LiNbO3 in R3c, structure type LiNbO3, equal biaxial tensile strain parallel to (11-20), stress-free along the normal / r2SCAN / lowest phonon frequency at 4% biaxial strain (small-supercell wavevectors, translational modes excluded, negative if imaginary) 3.52 THz / lowest phonon frequency at 6% biaxial strain (small-supercell wavevectors, translational modes excluded, negative if imaginary) 2.93 THz
amorphous In-Zn oxide (In:Zn = 5:1), O atom (of a hydroxyl; neighbours Zn at 1.98 Å (which has 4 O), Zn at 2.12 Å (5 O), In at 2.21 Å (6 O); H at 1.026 Å; 1.03 Å from the defect) at interstitial H (charge +1; as a hydroxyl; nearest metals Zn at 2.5 Å, Zn at 2.5 Å, In at 2.7 Å, In at 2.7 Å and In at 2.8 Å), 1 eV broadening, energy scale calibrated to ZnO's measured peak / LAK with a full core hole on r²SCAN geometries (remark: such values missed their lab check; a learned potential made the glass) / O K-edge XANES onset energy at σ = 0.25 Mb 533.46 eV / O K-edge absorption centroid position in the 528–548 eV window 539.56 eV / photon energy at the only peak of the oxygen K-edge X-ray absorption spectrum 540.3 eV
InGaZnO4 (R3m) with Ta on 11.1% of the Zn sites (1.4×10²¹ cm⁻³), crystal with Ga and Zn in separate layers, periodic array of neutral dopants, at the undoped r2SCAN lattice, site symmetry m, no spin-orbit coupling / r2SCAN (remark: not checked against measurements; another form is close in energy, and other methods may prefer it) / centroid of the second-lowest majority-spin Ta d band in the conduction band, measured from the valence band maximum 4.43 eV / E_min − E_VBM of the second-lowest majority-spin Ta d level in the conduction band 4.09 eV / E_top of the second-lowest majority-spin Ta d conduction-band level − E_VBM 4.75 eV / occupation of the second-lowest resonant Ta d level in the conduction band, spin-majority channel 0.0 % / fraction of the second-lowest majority-spin Ta d conduction-band state localized on Ta 52 %
PtSSe (Se-Pt-S from the bottom) on SnS2 bilayer sliding from AbC AcB to AbC BaC stacking, atomic planes listed from the bottom, A/B/C for anions, layers strained to share one in-plane unit cell / rev-vdW-DF2 (remark: not checked against measurements; sensitive to the choice of valence shells) / work of separation of the AbC AcB stacked bilayer 18.23 meV/Å² / sliding barrier out of AbC AcB stacking 23.60 meV per unit cell / areal sliding energy barrier out of AbC AcB stacking 2.045 meV/Å² / sliding barrier out of AbC BaC stacking 10.43 meV per unit cell / ideal interlayer shear strength for sliding from AbC AcB stacking 419 MPa
MgO, boron-for-magnesium substitution paired with a sodium-for-magnesium substitution (B_Mg–Na_Mg), q = 0 / r2SCAN / mean QTAIM charge q(O) of 2 atoms 1.4 Å from the centre of the defect -1.66 e / Bader charge on a single O atom at 2.2 Å from the defect centre -1.65 e / Bader charge on a single O atom at 2.4 Å from the defect centre -1.68 e / mean QTAIM charge q(Mg) of 2 atoms 2.5 Å from the centre of the defect 1.67 e / Bader charge on a single O atom at 2.7 Å from the defect centre -1.65 e / mean QTAIM charge q(O) of 3 atoms 3.1 Å from the centre of the defect -1.65 e
rutile TiO2 in P42/mnm, Au on Ti's site, charge -3, atom: O with 2 Ti at 1.86 Å and 1 Au at 2.09 Å, 2.1 Å from the defect / r2SCAN / ground-state q_Bader(O) -1.06 e / O Bader charge variation ΔQ with respect to the perfect lattice 0.11 e
Mg diffusion along the coincidence interface of Mo(001) with TiN(001), near-coincidence 8:9 cell, rotated through 45°, TiN layer under -0.7% and -0.7% in-plane strain / r2SCAN (remark: this method missed its lab check; an idealized interface) / E_seg relative to the most stable bulk Mo site (negative = bound) -0.78 eV
amorphous HfO2 with 6.7 F per nm², N atom (bonded to 3 H, and to Hf of the surface; donating an H bond to F) of intact adsorbed NH3, coverage 0.84 per nm² / r²SCAN+rVV10 (remark: one small patch, and a learned potential made the glass; the surface is metastable, as it has a lower form; a bond of the surface opens) / smallest bonded N–H distance 1.01 Å / longest N–H bond 1.02 Å / adsorbate–substrate bond distance d(N–Hf) 2.33 Å / H···acceptor distance of the hydrogen bond donated to F 2.03 Å / z − z(top heavy atom of the adsorbate-free surface) -0.4 Å
α-Al2O3 in R-3c, Cr on Al's site, charge +1, spin 1, about C1 symmetry, nucleus: O with 1 Cr at 1.85 Å and 3 Al at 1.89 to 2.03 Å, 1.85 Å from the atom with the most spin / r²SCAN on HSE06 geometries (remark: in a test radical the isotropic part was over 25% off the all-electron value) / isotropic ¹⁷O HFCC 1.33 MHz / axial component of the ¹⁷O hyperfine tensor, (A∥ − A_iso)/2 -3.44 MHz
rutile SnO2 in P42/mnm, Ca on Sn's site, net spin 3 μB at charge +1 and 2 μB at charge 0 / HSE06 (remark: the spin is unsure; the carrier changes its orbital on the way; from an extrapolated curve; such barriers missed their lab check, and real ones can be far lower) / Marcus barrier for electron capture in charge state +1 0.49 eV / classical barrier to hole trapping by the defect in charge state 0, from configuration-coordinate curves 0.14 eV / Marcus-theory energy barrier to hole capture, initial charge 0 0.14 eV
hexagonal La2O3 in P-3m1, Ge on La's site, net spin 0 μB at charge +1 and 1 μB at charge 0 / HSE06 + one-dimensional multiphonon theory (remark: one charge is never the lowest (negative U); from an extrapolated curve; other routes probably dominate; such values missed their lab check badly, and real capture can be far faster) / direct multiphonon electron capture cross-section at 300 K, charge state +1 4.6e-16 cm² / direct multiphonon electron capture cross-section at 150 K, charge state +1 7.3e-16 cm² / direct multiphonon electron capture cross-section at 450 K, charge state +1 3.4e-16 cm² / electron capture coefficient Cn at 300 K by direct multiphonon capture, initial charge state +1 5.3e-09 cm³/s / Eσ for electron capture near 300 K, initial charge state q = +1 -0.02 eV
Mo in Im-3m, H-O pair (interstitial H and interstitial O), separated by 3.17 Å, 1 host atom adjacent to both, 4 Mo around H, 5 Mo around O, 108-site supercell / r2SCAN (remark: not checked against measurements) / E_bind (> 0 attractive, < 0 repulsive) 0.067 eV
Ni(Me-amd)2 adsorbed on Ni/Si-terminated NiSi(111) precovered with 1.3 Me-amd per nm², 1.54 nm² cell, Me-amd: N,N'-dimethylacetamidinate / rev-vdW-DF2 (remark: this method missed its lab check on clean surfaces) / Ead (negative = bound) -4.23 eV / ΔE_ads relative to the clean surface (positive = weaker adsorption) 0.65 eV
(011)-oriented head-to-tail 90° domain wall in the Pca21 phase of Hf0.5Zr0.5O2, a twin that exchanges b and c, by the operation (a,c,-b), cations ordered in planes that alternate along a / r²SCAN+rVV10 (remark: not checked against measurements) / computed band gap (of a single domain, on the supercell's k-mesh) 4.59 eV / computed band gap (with the walls, on the supercell's k-mesh) 4.21 eV / E_VBM − E_VBM(single domain) 0.06 eV / conduction band edge energy referenced to the single-domain conduction band edge -0.32 eV / size of the potential step across the wall 0.38 eV
the reaction Mo(HBr)(NH2)Br* → Mo(NH2)Br* + HBr* on Mo/N-terminated β-Mo2N(001) / rev-vdW-DF2 / Mo-Br bond length in the transition state (breaking bond) 3.29 Å / transition-state imaginary-mode wavenumber with immobile slab atoms, sign dropped 41 1/cm / Q_ads^TS (Bader, net) -0.54 e / zero-point energy correction to the forward activation energy -0.02 eV
amorphous SiOₓ with x = 1.5 (modelled as Si44O66), reaction Si-O + HCl → Si-Cl + H-O of one molecule with one Si-O bond, at one 1.63 Å bond picked as typical, with the attacked Si bonded to 4 O, and the leaving O to 2 Si at an angle of 156° to the bond / PBE0-D3(BJ) on r²SCAN+rVV10 geometries (remark: the same calculation in r2SCAN+rVV10 missed its lab check on reaction energies; the glass is a bond-switching model) / net reaction energy E_rxn (reference: molecule in vacuum and empty glass matrix, negative values favorable) 0.86 eV
amorphous In-Ga-O with In:Ga = 3:1, O atom (bonded to 2 In and 1 Ga; 3.91 Å from the defect) at interstitial H (charge -1; as H on metal; nearest metals In at 1.8 Å, In at 2.1 Å, In at 2.8 Å, In at 2.9 Å and In at 3.5 Å) / r2SCAN (remark: such values missed their lab check; a learned potential made the glass; usually not the lowest form at this charge) / ¹⁷O quadrupole coupling C_Q (eQV_zz/h) 5.49 MHz / asymmetry parameter of the nuclear quadrupole interaction 0.11
the gas-phase abstraction Rh(EtCp)(chd) + OH → Rh(cyclo[CH2CHCHCHCHCH])(EtCp) + H2O, chd: 1,3-cyclohexadiene / transition-state theory with Eckart tunneling on ωB97M-V//ωB97X-D3(BJ) (remark: not checked against measurements; in ωB97M-V at 300 °C it's limited by collisions, so only an upper bound; part of the path wasn't followed, so the barrier may be higher; overstated, as the saddle lies below the reactants) / log10(k∞/cm³ molecule⁻¹ s⁻¹) at 100 °C -9.3 / log10(k∞/cm³ molecule⁻¹ s⁻¹) at 200 °C -9.2 / log10(k∞/cm³ molecule⁻¹ s⁻¹) at 300 °C -9.2 / log10(k∞/cm³ molecule⁻¹ s⁻¹) at 400 °C -9.2
clean (010) surface of β-Ga2O3, C atom (in C2H6Ga; bonded to 3 H and Ga; C-Ga 1.97 Å) of reacted GaMe3 (split into C2H6Ga (on O) and CH3 (on Ga)), adsorption density 0.73 nm⁻² / PBEsol ΔSCF on r²SCAN+rVV10 geometries (remark: its lab check passed, but had no case like this; the surface is metastable, as it has a lower form; other products may be lower) / C 1s binding energy (referenced to the vacuum level of the adsorbate-free surface, calibrated to one measured line) 289.95 eV
isolated Co atom adsorbed on the basal plane of single-layer 1T-HfSe2 / PBEsol (remark: the same calculation in r2SCAN+rVV10 missed its lab check on metal adatoms; functionals disagree on its spin) / adatom binding energy relative to the free atom (negative = bound) -4.617 eV
2H-MoTe2 in P63/mmc, potassium-for-molybdenum substitution (K_Mo), each chemical potential set to the energy per atom of the pure element / rev-vdW-DF2 with HSE06 band edges (remark: not checked against measurements) / E_form (EF at midgap) 3.60 eV / preferred defect charge q with the electron chemical potential at mid-gap -1 e
gas-phase adduct of Ru(PF3)4 with CH4 preceding oxidative addition to form RuH(CH3)(PF3)4, spin singlet / PBE0-D3(BJ)//ωB97X-D3(BJ) (remark: not checked against measurements) / ΔH_298 with respect to the isolated reactants -29.9 kJ mol⁻¹
ZrC in Fm-3m, Na migration by the vacancy mechanism, on Zr's site, paired with a vacancy of Zr / RPBE on r²SCAN geometries (remark: the same calculation in r2SCAN missed its lab check) / extrinsic diffusion activation energy (fixed vacancy concentration) 2.38 eV
Al(CH3)2Cl* → Al(CH3)Cl* + CH3* step on a mixed Al/Ni-terminated NiAl(110) slab carrying 3.7 co-adsorbed Cp per nm², 1.64 nm² of surface per periodic cell / optB88-vdW//rev-vdW-DF2 (remark: the same calculation in rev-vdW-DF2 missed its lab check on clean surfaces' barriers; it binds differently on the clean surface; the clean surface's cell may differ in width) / change in apparent activation energy relative to the clean surface, both measured from the gas phase 1.00 eV